Calculations on LuS2 [P21/c] with PET-OMat-S (machine-learned potential) yield a volume per atom of 19.0 A^3/atom.